Simulation summary

PBEsol+SOC run on CeOs2Si2 in I4/mmm, (100) surface, 6.2 Å film finished: N(E) within ~0.2 eV of EF = 2.324 states/eV per atom
PET-OMat-S (machine-learned potential) run on Sr6ZnIn in C2/m, No. 12, neutral antisite Sr on the In sublattice (Sr_In), 32-atom supercell, referenced to the pure elements finished: defect formation energy = 1.82 eV
PBEsol run on IrGe4 in P3121, No. 152, Sc substitutional on Ir (Sc_Ir), x_Sc = 16.7% finished: N(E) within ~0.4 eV of EF = 0.320 states/eV per atom
r2SCAN run on In3O4 in I41/amd, Si substituting for In (4-fold site), 1 in 12 finished: N(E) within ~0.4 eV of EF = 0.125 states/eV per atom
PBEsol run on Hf2Au8Zn in Immm, No. 71, (001) face, 12.7 Å thick film finished: E_surf = 1.58 J/m^2
SG4 run on Ca4AuAgN2 in Pm, No. 6, neutral Ca vacancy (V_Ca) (site 1 of 4), 32-atom supercell, referenced to the pure elements (remark: doubtful) finished: defect formation energy = 4.08 eV
r2SCAN run on La2Sc4Ge3O2 in I4/mmm, No. 139, (101) face, 12.6 Å thick film finished: N(E) within ~0.2 eV of EF = 0.622 states/eV per atom
rev-vdW-DF2 run on Mg2PdAl in P63/mmc, (0001) surface, 8.6 Å film finished: E_vac − EF = 3.07 eV